Calculated properties

| crystal | symmetry | theory | result |
|---|---|---|---|
| Mg2CdBr6·12H2O | R-3 | r2SCAN+rVV10 | bulk modulus under hydrostatic loading 11.4 GPa |
| Ca₆Ga₂O | P2₁/c, #14 | r²SCAN | average Bader volume of Ca 17.1 Å³; average Bader volume of Ga 54.6 Å³; average Bader volume of O 16.9 Å³ |
| Tl2SrNpS4 | P2/m | r2SCAN+rVV10 | average Bader volume of Tl 30.9 Å³; average Bader volume of Sr 18.4 Å³; average Bader volume of Np 19.6 Å³; average Bader volume of S 30.1 Å³ |
| Mg3Ti2VN6 | P-1 | r²SCAN | largest local spin moment inside an integration sphere 0.70 Bohr magnetons |
| LaTeF | P4/nmm, #129 | r2SCAN shifted to the HSE06 gap + SOC | theoretical absorption onset relative to the band gap 0.51 eV; direct absorption edge (α = 10 μm⁻¹) 2.64 eV; direct contribution to the absorption coefficient at 589 nm 4.0 per μm; ideal PCE at 0.5 μm absorber thickness (direct transitions only) 20.4 % |
| Ba₂La₃Cu₂CmO₁₀ | Amm2, #38 | r²SCAN | me* 9.80 mₑ |
| Y₃Mg₂AgAu₂In | Amm2, #38 | r²SCAN | main component Vzz of the EFG tensor at Mg -0.21 ×10²¹ V/m²; asymmetry parameter η of the Mg EFG tensor 0.84; Mg quadrupolar coupling magnitude 0.999 MHz; highest ν_NQR(Mg) 0.271 MHz; main component Vzz of the EFG tensor at Ag 3.29 ×10²¹ V/m²; asymmetry parameter η of the Ag EFG tensor 0.62 |
| CaCu₂Ga | R-3m, #166 | r²SCAN | C11 170 GPa; C12 56.9 GPa; C13 17.7 GPa; C33 91.8 GPa; C44 15.5 GPa; C14 2.7 GPa |
| Pa2PoO7 | R-3m | r²SCAN | energy above the ground-state hull 25 meV atom⁻¹; E_coh 6.48 eV/atom; theoretical density 9.61 g/cm3; ΔHf (incl. SOC) -2.940 eV/atom |
| WRu3 | Pmmn | r²SCAN | C11 621 GPa; C12 211 GPa; C13 211 GPa; C22 554 GPa; C23 213 GPa; C33 558 GPa |
| ZrPt₂Zn₂ | P2₁/m, #11 | r²SCAN | lightness (L*) 75; color coordinate a* 2; b* (CIELAB color) 1; C* (CIELAB color) 2 |
| MgZrAg | P4/nmm | r²SCAN | first-neighbor distance r(Mg–Ag) 2.83 angstrom; first-neighbor distance r(Zr–Ag) 3.01 angstrom |